DFT results

Within r²SCAN+rVV10, neutral copper on the nickel site (Cu_{Ni}) in Cu5NiPt2 (#55) (32-atom cell, μi = μi(pure element)) is found to have a formation energy of -0.3 eV.
Within PBEsol, InRh8Ca3 (#8) is found to have a density of states within about 0.4 eV of the Fermi level of 1.046 states/eV per atom.
Within vdW-DF-cx, a neutral vacancy on the silver sublattice (V_{Ag}) in Ag2K3F7 (#68) (24-atom cell, μi = μi(pure element)) (remark: doubtful: it includes the strain energy of another functional's geometry) is found to have a formation energy of 2.4 eV.
Within HSEsol, the (110) surface of Sb2OS2 (Cmc21) (7.4 Å film) is found to have a calculated band gap of 2.9 eV.